Computed values

## two-atom system of uncharged Nb and Te in free space, lowest-energy state found, zero impact parameter, as a function of c.m. collision energy
scalar-relativistic PBE0 results
remark: not checked against measurements
closest-approach distance at 1 eV: 1.964 Å
closest-approach distance at 3 eV: 1.897 Å
closest-approach distance at 10 eV: 1.747 Å
closest-approach distance at 30 eV: 1.532 Å
closest-approach distance at 100 eV: 1.235 Å
closest-approach distance at 300 eV: 0.958 Å

## two-atom system of uncharged Be and Ge in free space, lowest-energy state found, zero impact parameter, as a function of c.m. collision energy
scalar-relativistic r2SCAN results
remark: not checked against measurements
closest-approach distance at 1000 eV: 0.3066 Å
closest-approach distance at 3000 eV: 0.1855 Å

## two-atom system of uncharged I and Pt in free space, lowest-energy state found, zero impact parameter, as a function of c.m. collision energy
scalar-relativistic PBE0 results
remark: not checked against measurements
closest-approach distance at 300 eV: 1.024 Å
closest-approach distance at 1000 eV: 0.769 Å
closest-approach distance at 3000 eV: 0.566 Å

## an isolated pair of neutral Li and N atoms, lowest electronic state found, head-on collision, by centre-of-mass energy
scalar-relativistic MP2 results
remark: not checked against measurements
closest-approach distance at 1000 eV: 0.146 Å
closest-approach distance at 3000 eV: 0.0683 Å

## two-atom system of uncharged Y and Lu in free space, lowest-energy state found, zero impact parameter, as a function of c.m. collision energy
scalar-relativistic r2SCAN results
remark: not checked against measurements
closest-approach distance at 1000 eV: 0.690 Å
closest-approach distance at 3000 eV: 0.511 Å

## two-atom system of uncharged Al and Ni in free space, lowest-energy state found, zero impact parameter, as a function of c.m. collision energy
scalar-relativistic LDA results
remark: not checked against measurements
closest-approach distance at 1000 eV: 0.4457 Å
closest-approach distance at 3000 eV: 0.2956 Å

## two-atom system of uncharged As and Y in free space, lowest-energy state found, zero impact parameter, as a function of c.m. collision energy
scalar-relativistic CCSD(T) results
remark: not checked against measurements; less sure, as one determinant describes the pair poorly
closest-approach distance at 30 eV: 1.410 Å

## an isolated pair of neutral Na and Ir atoms, lowest electronic state found, head-on collision, by centre-of-mass energy
scalar-relativistic PBE0 results
remark: not checked against measurements
closest-approach distance at 300 eV: 0.757 Å
closest-approach distance at 1000 eV: 0.535 Å
closest-approach distance at 3000 eV: 0.3683 Å